DFT results

| Compound | Symmetry | Method | Average volume per atom [Å^3/atom] |
|---|---|---|---|
| SnAg4Pd2Mg8Si | C2/m, #12 | PBEsol | 17.7 |
| SrPbHgO2Cl2 | Cm | WC | 21.4 |